Task: estimate the PBEsol on r²SCAN geometries result for the recoil ejection of F from the surface of Si(100)-(2×1), with one Cl on each dimer atom, then modified (Cl replaced by F: 0.8 per nm²) (kick along the outward normal to the F atom, which has 1 F-Si bond to the surface and lies 0.44 Å below the highest atom, 1.18 nm² cell at 0 K) (remark: the same calculation in r2SCAN missed its lab check on differences between elements' cohesive energies).
Answer: unrelaxed removal energy of neutral F (all atoms fixed) 6.11 eV